1. low-density non-crystalline InGaZnO₄ (mass density 5.53 g/cm³), O atom (neighbours In at 2.04 Å (which has 4 O), In at 2.13 Å (5 O), In at 2.16 Å (6 O)), defect-free, melt-quenched sample 7, broadened by 1 eV, energy scale aligned to the experimental peak of ZnO: r2SCAN with a full core hole (remark: such values missed their lab check; a learned potential made the glass) O K-edge XANES onset energy at σ = 0.25 Mb 530.65 eV, normalized first moment of the O K-edge XAS spectrum over 528–548 eV 538.36 eV, O K-edge NEXAFS peak position (1st of 6) 532.1 eV, O K-edge absorption peak energy (2nd of 6 peaks) 534.2 eV, position of the 3rd of 6 oxygen K-edge X-ray absorption peaks 536.2 eV, E_peak (O K-edge XAS, peak 4 of 6) 539.2 eV
2. a-GaZnO (Ga:Zn = 1:1), O atom (of a hydroxyl; neighbours Ga at 1.88 Å (which has 4 O), Zn at 2.07 Å (5 O), Zn at 2.27 Å (5 O); H at 1.001 Å; 1.0 Å from the defect) at interstitial H (charge +1; as a hydroxyl; nearest metals Ga at 2.2 Å, Zn at 2.4 Å, Zn at 2.5 Å, Zn at 2.6 Å and Ga at 2.7 Å), 1 eV broadening applied, energy calibrant: measured ZnO peak: r2SCAN with a full core hole (remark: such values missed their lab check; a learned potential made the glass) O K-edge XANES onset energy at σ = 0.25 Mb 534.02 eV, normalized first moment of the O K-edge XAS spectrum over 528–548 eV 539.44 eV, energy of the sole O K-edge XANES peak 537.7 eV
3. amorphous In-Ga-Zn-O (In:Ga:Zn = 3:2:1), O atom (neighbours Ga at 1.85 Å (which has 4 O), In at 2.16 Å (6 O), Ga at 2.19 Å (5 O), In at 2.42 Å (6 O)), defect-free, melt-quenched sample 6, broadened by 1 eV, energy scale aligned to the experimental peak of ZnO: LAK with a full core hole on r2SCAN geometries (remark: such values missed their lab check; a learned potential made the glass) O K-edge XANES onset energy at σ = 0.25 Mb 531.93 eV, normalized first moment of the O K-edge XAS spectrum over 528–548 eV 538.37 eV, O K-edge NEXAFS peak position (1st of 2) 533.7 eV, O K-edge absorption peak energy (2nd of 2 peaks) 539.4 eV
4. a-InZnO (In:Zn = 2:1), O atom (of a hydroxyl; neighbours Zn at 2.11 Å (which has 4 O), In at 2.35 Å (6 O), In at 2.44 Å (6 O); H at 0.972 Å; 0.97 Å from the defect) at interstitial H (charge +1; as a hydroxyl; nearest metals Zn at 2.4 Å, In at 2.8 Å, In at 2.8 Å, In at 2.9 Å and In at 3.2 Å), 1 eV broadening applied, energy calibrant: measured ZnO peak: r2SCAN with half a core hole (remark: such values missed their lab check; a learned potential made the glass) O K-edge XANES onset energy at σ = 0.25 Mb 533.39 eV, normalized first moment of the O K-edge XAS spectrum over 528–548 eV 539.55 eV, O K-edge NEXAFS peak position (1st of 2) 536.0 eV, O K-edge absorption peak energy (2nd of 2 peaks) 540.4 eV